DFT results

CoTi [Pm-3m], (110) surface, 12.5 Å film by RPBE (remark: doubtful) => magnetic moment per atom 0.19 μB per atom
monoclinic In₂GaAlN₄ (010) surface [Cm, No. 8], 5.0 Å thick film by BLYP => ionization potential 4.94 eV
hexagonal MoSSe [P-6m2, No. 187], Liᵢ⁰ center, relative to the pure elements, supercell of 36 atoms by PBE (remark: doubtful: it includes the strain energy of another functional's geometry) => E_f -0.75 eV
hexagonal SnC (tin monocarbide) [P6₃mc, No. 186], V_Sn⁰ center (site 2 of 2), 32-atom supercell by r2SCAN => net spin magnetic moment per cell 2.057 μ_B, largest local spin magnetic moment μ_spin 0.401 μ_B